Simulation summary

hexagonal B1 Ba1 F2 Ga1 O3 [P63/m] by r2SCAN -> density 5.08 g/cm^3, decomposition energy (negative if stable) -17 meV atom⁻¹, crystal binding energy relative to isolated atoms 5.72 eV per atom
rutile TiO2 [P42/mnm], no spin by r2SCAN -> density 4.23 g/cm^3 [experimental value: TiO2 (rutile, P42/mnm): density = 4.3 g/cm³ (specific gravity)]
spinel CdIn2O4 by r2SCAN+rVV10 -> density 6.99 g/cm^3, decomposition energy (negative if stable) -7 meV atom⁻¹, crystal binding energy relative to isolated atoms 4.32 eV per atom [experimental value: density = 6.92 g/cm³ (spinel, powder)]
monoclinic Cu2 Ga2 S1 Te3 [C2] by r2SCAN -> density 5.68 g/cm^3, decomposition energy (negative if stable) 31 meV atom⁻¹, crystal binding energy relative to isolated atoms 3.31 eV per atom
monoclinic Mn1 O4 Pd1 [P21/c] by r2SCAN+U -> density 6.33 g/cm^3, decomposition energy (negative if stable) 22 meV atom⁻¹
hexagonal K6 Mn1 Te4 [P63mc] by r2SCAN -> density 3.03 g/cm^3, decomposition energy (negative if stable) -10 meV atom⁻¹, crystal binding energy relative to isolated atoms 2.76 eV per atom
orthorhombic Ba1 In3 Ir2 [Cmcm] by r2SCAN+rVV10 -> density 10.36 g/cm^3, decomposition energy (negative if stable) 9 meV atom⁻¹, crystal binding energy relative to isolated atoms 4.62 eV per atom, electronic DOS g(EF) 0.46 per eV per atom
tetragonal Cs1 Hg8 [I4/mmm] by r2SCAN -> density 10.05 g/cm^3, decomposition energy (negative if stable) 39 meV atom⁻¹, crystal binding energy relative to isolated atoms 0.61 eV per atom, electronic DOS g(EF) 0.29 per eV per atom
orthorhombic Gd1 La2 O3 [Immm] by r2SCAN -> density 8.26 g/cm^3, decomposition energy (negative if stable) 67 meV atom⁻¹, crystal binding energy relative to isolated atoms 6.42 eV per atom, electronic DOS g(EF) 0.49 per eV per atom
tetragonal Ba2 Mn1 O4 [I4/mmm] by r2SCAN -> density 6.33 g/cm^3
rhombohedral Ge1 H6 K2 O6 [R-3] by r2SCAN+rVV10 -> density 2.97 g/cm^3, decomposition energy (negative if stable) -26 meV atom⁻¹, crystal binding energy relative to isolated atoms 3.96 eV per atom
tetragonal Si1 Zr2 [I4/mcm] by r2SCAN -> density 6.01 g/cm^3, decomposition energy (negative if stable) -46 meV atom⁻¹, crystal binding energy relative to isolated atoms 6.18 eV per atom, electronic DOS g(EF) 0.44 per eV per atom [experimental value: density = 6.04 g/cm³ (Al2Cu type)]